First-principles data

Compound  System  Theory  Remark  IR band intensity per simulation cell (electric field along the surface normal) [km/mol]
OH-terminated α-cristobalite SiO2(101) with 4.9 single Si-OH groups per nm²  band of the torsion of OH bonded to Si (one mode per cell) at the reacting site after the step Mg-O-H* + Hf(NMe2)4 → Mg-O-Hf(NMe2)3* + HNMe2 (earlier: MgCp2 binds at O-H and loses Cp as CpH, then H2O replaces the grafted group's Cp with OH, releasing CpH), cell area 1.6 nm²  r²SCAN+rVV10  not checked against measurements; the product may have lower forms  8.3